Y2CoSe2F4 (P2/m, #10) was studied in r2SCAN+rVV10, where its maximum on-site magnetic moment equals 2.30 μB, its volume magnetization μ0M equals 0.00 T and its energetic preference for ferromagnetism over the lowest-lying alternative ordering equals -89 meV per magnetic atom. Within r²SCAN, SiB12C2 (Cm) is found to have a formation energy of -0.1 eV atom⁻¹. Within r2SCAN+U, TiWF6 (P-1, #2) is found to have a bulk modulus B0 of 23 GPa. chalcopyrite MgGeAs2 was studied in r2SCAN+rVV10, where its shear elastic modulus equals 29 GPa and its Young's modulus (Y) equals 75 GPa. Ni3GeO5 (P21, #4) was studied in r2SCAN+U, where its total magnetic moment per atom equals 0.2 μB per atom. Within r²SCAN, LaTi4Pd2 (P-3m1) is found to have a calculated band gap of 0.0 eV. Within derived from the RPA on the volume (on r2SCAN's orbitals), MgAl2(AsO4)2(OH)2·8H2O (P-1) is found to have a ρ_RPA of 2.52 g cm⁻³. In the lab, MgAl2(AsO4)2(OH)2·8H2O (P-1) shows a density of 2.46 g/cm³ (maghrebite, triclinic, X-ray density from cell). Within r²SCAN, HfTiMn3Si (P63mc) (remark: the magnetic order is undecided) is found to have a total magnetic moment per atom of 0.2 μB per atom.